{"formula": "La₂MgP₂", "sg": "P4/mbm", "case": "(101) facet, 10.6-Å-thick slab", "xc": "r²SCAN", "average nearest-neighbor distance [Å]": 2.789, "film thickness measured between the outermost atomic centers [Å]": 9.647, "minimum interatomic distance [Å]": 2.637}
{"formula": "Ga₂CdGeO₆", "sg": "C2/c", "case": "(001) facet, 10.5-Å-thick slab", "xc": "r²SCAN", "average nearest-neighbor distance [Å]": 1.850, "film thickness measured between the outermost atomic centers [Å]": 9.742, "minimum interatomic distance [Å]": 1.754}
{"formula": "InPd₂", "sg": "Pnma", "case": "(001) facet, 12.4-Å-thick slab", "xc": "r²SCAN", "average nearest-neighbor distance [Å]": 2.712, "film thickness measured between the outermost atomic centers [Å]": 10.93, "minimum interatomic distance [Å]": 2.601}
{"formula": "Al₆Au₃Sr₂", "sg": "P6̄2m", "case": "(101̄0) facet, 6.9-Å-thick slab", "xc": "r²SCAN", "average nearest-neighbor distance [Å]": 2.674, "film thickness measured between the outermost atomic centers [Å]": 4.785, "minimum interatomic distance [Å]": 2.475}